DFT results

We ran r2SCAN on orthorhombic Ta-Pt-Pb compound TaPt6Pb in No. 65 (P4/mmm ordering) and found that its length of lattice vector a is 5.683 Å, its unit cell dimension b is 5.684 Å, its lattice parameter c is 8.173 Å, its density ρ is 19.61 g/cm^3 and its ⟨dNN⟩ is 2.773 Å. We ran HSE06 on chalcopyrite CdSiAs2 (at 2 gigapascals) and found that its length of lattice vector a is 5.865 Å, its lattice parameter c is 10.83 Å, its density ρ is 5.176 g/cm^3, its ⟨dNN⟩ is 2.413 Å, its shortest As–neighbor distance in the first coordination shell is 2.343 Å and its first-shell As bond distance (max.) is 2.625 Å. Experiment gives CdSiAs2 (chalcopyrite, I-42d) at ambient pressure a = 5.884, c = 10.882 Å (298 K) and a density of 5.12 g/cm³ (298 K, X-ray). We ran r2SCAN on monoclinic lanthanum tungsten oxide (LaWO4) in No. 15 (biaxially strained by +2% in the (010) plane) and found that its length of lattice vector a is 7.135 Å, its unit cell dimension b is 11.36 Å, its lattice parameter c is 5.224 Å, its density ρ is 7.716 g/cm^3, its ⟨dNN⟩ is 1.993 Å and its shortest O–neighbor distance in the first coordination shell is 1.860 Å. When orthorhombic Ni-Pd-In compound NiPdIn2 in No. 47 (Pmmm ordering) is calculated with r2SCAN, the length of lattice vector a is 3.205 Å, the unit cell dimension b is 4.530 Å, the lattice parameter c is 13.50 Å, the density ρ is 10.04 g/cm^3 and the ⟨dNN⟩ is 2.715 Å. When PtNi3Si2 in P-6m2 (at 4.5 GPa) is calculated with r2SCAN, the length of lattice vector a is 3.978 Å, the lattice parameter c is 5.101 Å, the density ρ is 10.15 g/cm^3, the ⟨dNN⟩ is 2.337 Å, the shortest Pt–neighbor distance in the first coordination shell is 2.297 Å and the first-shell Pt bond distance (max.) is 2.660 Å. When TiPd2Ag4 in C2/m is calculated with r2SCAN, the length of lattice vector a is 9.553 Å, the unit cell dimension b is 3.728 Å, the lattice parameter c is 6.464 Å, the density ρ is 10.05 g/cm^3, the ⟨dNN⟩ is 2.716 Å and the β angle of the conventional unit cell is 96.41 °. When tetragonal Rh-Pt-Al compound RhPtAl2 in No. 123 is calculated with r2SCAN, the length of lattice vector a is 4.051 Å, the lattice parameter c is 3.362 Å, the density ρ is 10.59 g/cm^3 and the ⟨dNN⟩ is 2.632 Å. We ran r2SCAN on tetragonal Nb-Mo-Ru compound Nb3MoRu2 in No. 123 (biaxially strained by -2% in the (001) plane) and found that its length of lattice vector a is 3.124 Å, its lattice parameter c is 9.681 Å, its density ρ is 10.14 g/cm^3, its ⟨dNN⟩ is 2.719 Å, its shortest Mo–neighbor distance in the first coordination shell is 2.717 Å and its first-shell Mo bond distance (max.) is 2.717 Å. When TiSnS2Se2 in C2/m (+0.8% biaxial strain in the (100) plane) is calculated with r2SCAN+rVV10, the length of lattice vector a is 13.46 Å, the unit cell dimension b is 3.616 Å, the lattice parameter c is 6.425 Å, the density ρ is 4.684 g/cm^3, the ⟨dNN⟩ is 2.519 Å and the shortest Ti–neighbor distance in the first coordination shell is 2.468 Å. When monoclinic gallium scandium nitride (Ga2Sc3N5) in No. 12 (biaxially strained by +3% in the (010) plane) is calculated with r2SCAN, the length of lattice vector a is 10.03 Å, the unit cell dimension b is 4.367 Å, the lattice parameter c is 7.041 Å, the density ρ is 5.125 g/cm^3, the ⟨dNN⟩ is 2.161 Å and the shortest Sc–neighbor distance in the first coordination shell is 2.184 Å. When monoclinic calcium phosphide (CaP4) in No. 14 is calculated with r2SCAN, the length of lattice vector a is 5.728 Å, the unit cell dimension b is 5.232 Å, the lattice parameter c is 7.803 Å, the density ρ is 2.353 g/cm^3, the ⟨dNN⟩ is 2.303 Å and the β angle of the conventional unit cell is 98.23 °. We ran PBEsol on tetragonal Ba-Al-Bi compound Ba2AlBi5 in No. 107 and found that its length of lattice vector a is 6.997 Å, its lattice parameter c is 10.47 Å, its density ρ is 8.722 g/cm^3 and its ⟨dNN⟩ is 3.212 Å. We ran r2SCAN on KCu4S3 in P4/mmm (-1% biaxial strain in the (001) plane) and found that its length of lattice vector a is 3.812 Å, its lattice parameter c is 9.438 Å, its density ρ is 4.715 g/cm^3, its ⟨dNN⟩ is 2.438 Å, its shortest Cu–neighbor distance in the first coordination shell is 2.292 Å and its first-shell Cu bond distance (max.) is 3.028 Å. In the lab, unstrained KCu4S3 (KCu4S3 type, P4/mmm) shows a = 3.899, c = 9.262 Å. In the lab, unstrained KCu4S3 (tetragonal, P4/mmm) shows a density of 4.565 g/cm³ (X-ray density). We ran r2SCAN on hexagonal Mo-Ru-Ni compound Mo2Ru3Ni3 in No. 187 and found that its length of lattice vector a is 5.355 Å, its lattice parameter c is 4.171 Å, its density ρ is 10.76 g/cm^3 and its ⟨dNN⟩ is 2.589 Å. When rhombohedral Al3InSb2As2 in No. 160 is calculated with HSE06, the length of lattice vector a is 4.247 Å, the lattice parameter c is 41.95 Å, the density ρ is 4.478 g/cm^3, the ⟨dNN⟩ is 2.564 Å, the shortest Al–neighbor distance in the first coordination shell is 2.466 Å and the first-shell Al bond distance (max.) is 2.667 Å. When monoclinic calcium thallium iodide (CaTl2I4) in No. 12 is calculated with PBEsol, the length of lattice vector a is 15.12 Å, the unit cell dimension b is 4.479 Å, the lattice parameter c is 9.675 Å, the density ρ is 5.699 g/cm^3, the ⟨dNN⟩ is 3.184 Å and the β angle of the conventional unit cell is 121.7 °.